Computed values

compound & space group & system & functional & remark & formation energy [eV] \\
\hline
Mg$_{10}$Zn$_{3}$Ga$_{3}$ & P$\bar{6}$2m & Zn$_\text{Ga}$[0], 32-atom supercell, elemental reference states & DFT-r2SCAN & - & 0.30 \\
In7PAs4Sb2 & R3m & neutral As vacancy (site 3 of 4), 42-atom cell, from the pure elements & DFT-HSE06 & doubtful: it includes the strain energy of another functional's geometry & 2.89 \\
ScIn$_{4}$GaN$_{6}$ & P3 & Ga$_\text{In}$[0] (site 1 of 2), 36-atom supercell, elemental reference states & SevenNet-l3i5 (machine-learned potential) & - & -0.98 \\
TaSn2S3Se3 & P3m1 & neutral Se-on-Sn antisite (site 2 of 2), 36-atom cell, from the pure elements & r2SCAN+D3(BJ) & - & 2.14 \\
MgY3Pd2CuAl2 & Amm2 & neutral Cu-on-Pd antisite, 36-atom cell, from the pure elements & WC & doubtful: it includes the strain energy of another functional's geometry & 1.45 \\
Zr$_{2}$TiS$_{6}$ & P$\bar{3}$m1 & V$_\text{Zr}$[0], 36-atom supercell, elemental reference states & rVV10 & - & 8.59 \\
Ba6GaSb2 & P31m & neutral O interstitial, 27-atom cell, from the pure elements & DFT-HSE06 & doubtful: it includes the strain energy of another functional's geometry & -5.12 \\
NiAl$_{4}$ & I4/mmm & Ni$_\text{Al}$[0] (13-fold site), 45-atom cell, Al-rich growth conditions & DFT-r2SCAN & doubtful & 0.98 \\
B₂CNdNi₂ & #139 & neutral vacant Nd site (Va_{Nd}), 30 atoms per supercell, pure elements as reference & BEEF-vdW & doubtful: it includes the strain energy of another functional's geometry & 4.14 \\
Mg$_{3}$Zn$_{4}$S$_{2}$Se$_{5}$ & R3m & V$_\text{Mg}$[0] (next to 1 S and 3 Se), 42-atom supercell, elemental reference states & r2SCAN+D3(BJ) & doubtful: it includes the strain energy of another functional's geometry & 5.64 \\
HfTa2MoC4 & I-4m2 & neutral Mo vacancy, 32-atom cell, from the pure elements & r2SCAN+SOC & - & 2.75 \\
TaNbMoP$_{3}$ & Cm & V$_\text{P}$[0] (next to 3 Mo, 2 Nb and 1 Ta), 36-atom supercell, elemental reference states & DFT-PBEsol & - & 3.93 \\